{"formula": "(132)-oriented BiSbS4 surface", "sg": "No. 36", "xc": "r2SCAN+rVV10", "surface energy [J/m²]": 0.43}
{"formula": "LiZr2Ta2C3O2", "sg": "No. 10", "xc": "r²SCAN", "formation energy [eV per atom]": -1.65}
{"formula": "LiRu7", "sg": "P-3m1", "xc": "r²SCAN", "calculated band gap [eV]": 0.00}
{"formula": "TiGe2O6", "sg": "No. 15", "xc": "HSE06", "formation energy [eV per atom]": -2.17}
{"formula": "(211)-oriented Fe3Co4Si surface", "sg": "No. 229", "xc": "r²SCAN", "surface energy [J/m²]": 2.83}
{"formula": "Mg7GeV15O31(OH)", "sg": "No. 1", "xc": "r2SCAN+U", "shear modulus [GPa]": 65, "Young's modulus [GPa]": 172}
{"formula": "TlPbSbO6", "sg": "No. 149", "xc": "r²SCAN", "density [g/cm³]": 8.66, "energy above competing phases [meV/atom]": 56, "cohesive energy [eV/atom]": 3.82, "states at Fermi level [per eV per atom]": 0.01}
{"formula": "ZnBeSiO4", "sg": "No. 146", "case": "start: r²SCAN", "xc": "G0W0@r2SCAN", "least direct gap by G0W0 from r2SCAN [eV]": 7.47, "excess of the least direct gap over the band gap by G0W0 from r2SCAN [eV]": 0.03}
{"formula": "RaAc11Sb4Te8", "sg": "No. 47", "xc": "r2SCAN+rVV10", "shear modulus [GPa]": 26, "Young's modulus [GPa]": 68}
{"formula": "ZrGa2Si", "sg": "No. 63", "xc": "r²SCAN", "volume [Å³ per atom]": 17.7}
{"formula": "Lu15Co16Ni17", "sg": "No. 166", "xc": "r²SCAN", "volume [Å³ per atom]": 14.3}
{"formula": "CaMg2AsP", "sg": "No. 11", "xc": "HSE06", "calculated band gap [eV]": 2.00}
{"formula": "Pd3SnGeSb", "sg": "No. 62", "xc": "r²SCAN", "magnetic moment [μB per atom]": 0.00}
{"formula": "scandium orthoaluminate", "sg": "No. 185", "xc": "r²SCAN", "density [g/cm³]": 3.90, "energy above competing phases [meV/atom]": 13, "cohesive energy [eV/atom]": 6.79, "experiment": "ScAlO3 (perovskite, Pnma): density 4.28 g/cm³"}
{"formula": "Zr5Se8", "sg": "No. 8", "xc": "r2SCAN+rVV10", "shear modulus [GPa]": 27, "Young's modulus [GPa]": 68}
{"formula": "CeBiMg2Mo6O24", "sg": "No. 4", "xc": "r²SCAN", "remark": "the magnetic order is undecided", "largest atomic moment [μB]": 0.12, "magnetisation [T]": 0.02}
{"formula": "Fe3Ni4Al8", "sg": "No. 221", "case": "neutral vacant Fe site", "xc": "r²SCAN", "change of the net moment by a vacancy [μB]": -1.96}
{"formula": "GaHfSe3", "sg": "R-3", "xc": "r2SCAN+rVV10", "formation energy [eV per atom]": -1.08}
{"formula": "BaAg2GeS4", "sg": "P3121", "case": "(10-10) surface", "xc": "r2SCAN+rVV10", "surface energy [J/m²]": 0.58}
{"formula": "(010)-oriented CsCaGaTe3 surface", "sg": "No. 63", "xc": "r2SCAN+rVV10", "remark": "about 1.6 eV more on a face of like energy", "semilocal ionisation energy [eV]": 2.71, "semilocal electron affinity [eV]": 1.73}
{"formula": "GdNiO2", "sg": "No. 12", "xc": "r2SCAN+U", "energy of a vacancy of O in a face [eV]": 5.36}
{"formula": "Mo2Si", "sg": "No. 129", "xc": "PBEsol", "bulk modulus [GPa]": 252}
{"formula": "NbTe4", "sg": "P4/mcc", "xc": "r2SCAN+rVV10", "surface energy of the lowest termination of the easiest face [J/m²]": 0.26, "work function of the lowest termination of the easiest face [eV]": 4.85}
{"formula": "YCoNi3B", "sg": "No. 191", "xc": "r²SCAN", "density [g/cm³]": 7.47, "energy above competing phases [meV/atom]": 43, "cohesive energy [eV/atom]": 5.21, "states at Fermi level [per eV per atom]": 0.45}